First-principles data

formula & case & theory & remark & result \\
\hline
Ni(iPr-amd)2 adsorbed on Ni/Si-terminated NiSi(010) (axes b < a < c) & iPr-amd: N,N'-diisopropylacetamidinate & detailed balance with unit sticking on optB88-vdW//rev-vdW-DF2 & the same calculation in rev-vdW-DF2 missed its lab check on binding energies; the surface itself rearranges & common logarithm of the desorption rate coefficient k$_{des}$ in s⁻¹ at 200 °C -18.2; common logarithm of the desorption rate coefficient k$_{des}$ in s⁻¹ at 300 °C -11.2; common logarithm of the desorption rate coefficient k$_{des}$ in s⁻¹ at 400 °C -6.3 \\
a-GaZnO (Ga:Zn = 1:2) & Ga atom (bonded to 5 O at 1.83 to 2.28 Å), defect-free, melt-quenched sample 6 & DFT (r2SCAN) & such values missed their lab check; a learned potential made the glass; the sign means little, as η is near 1 & C_Q (e²qQ/h) of ⁷¹Ga 28.4 MHz; quadrupolar asymmetry parameter η$_{Q}$ 0.90 \\
the aqueous oxidation of the Si-Si bond of SiF3-SiF3 (a cluster model of silicon) by HO2⁻ & 3 further explicit waters, etchant at 1 mol/L, multistep oxidation & ωB97M-V/C-PCM//B3LYP-D4 & this method missed its lab check; the change with temperature is unreliable & decadic logarithm of the Eyring–Polanyi rate per bond in s⁻¹ at 80 °C with etchant at 1 mol dm⁻³ 7.4 \\
β-Si$_{3}$N$_{4}$(0001) (NH$_{2}$: 6.0 nm⁻², NH: 6.0 nm⁻²) & band of the antisymmetric N-C stretch of CH3 bonded to N (one mode per cell) at the reacting site after the step N-Hf(NH2)(NMe2)2* + NH3 → N-Hf(NH2)2(NMe2)* + HNMe2 (earlier: Hf(NMe2)4 binds at N-H and loses NMe2 as HNMe2, then NH3 replaces the grafted group's NMe2 with NH2, releasing HNMe2), computational cell 1.5 nm² in area & r²SCAN+rVV10 & not checked against measurements; the product may have lower forms & per-cell infrared absorption intensity for light polarized normal to the surface 0.1 km/mol \\